{"formula": "a free-standing (001) film of 8 cation layers cut from polar orthorhombic (Pca21) HfO2", "case": "polar axis c, 1×2 cell, with 1 × (O²⁻ added on the positive face and O²⁻ taken off on the negative face) per 52 Å² cell", "xc": "r²SCAN+rVV10", "remark": "the same calculation in HSE06 missed its lab check; the k-mesh can miss a band edge", "ionization energy from the bulk VBM at the positive polar surface [eV]": 7.67, "ionization energy from the bulk VBM at the negative polar surface [eV]": 7.67}
{"formula": "substrate-free Hf₀.₅Zr₀.₅O₂ film 8 cation layers thick, cut parallel to the (100) plane of the tetragonal P42/nmc crystal", "case": "indexed with a = 3.6 Å, b = 3.6 Å, c = 5.2 Å, Hf and Zr on alternating planes, each surface with 3 NH in place of O per 37 Å²", "xc": "r²SCAN+rVV10", "remark": "the same calculation in HSE06 missed its lab check; it may have no barrier to the lower form; sensitive to the arrangement of H; only metastable; the k-mesh can miss a band edge", "ionisation potential from the bulk valence band maximum averaged over the two faces [eV]": 5.49}
{"formula": "vacuum-separated ZrO₂ (110) slab containing 8 cation layers and constructed from the monoclinic structure (space group P21/c)", "case": "clean film held at +1.5% biaxial lattice strain", "xc": "one-shot HSE06 on r²SCAN+rVV10 orbitals and geometries", "remark": "this method missed its lab check; the k-mesh can miss a band edge", "ionisation potential from the bulk valence band maximum averaged over the two faces [eV]": 6.79}